DFT results

| Crystal | Functional | Closest C(ads)–W(surf) contact [Å] | Closest N(ads)–W(surf) contact [Å] | r(C–H) within the adsorbate [Å] | C–C bond length in the adsorbate [Å] | r(C–N) within the adsorbate [Å] |
|---|---|---|---|---|---|---|
| CH2CN_ads on tungsten (110) | rev-vdW-DF2 | 2.15 | 2.02 | 1.09 | 1.44 | 1.37 |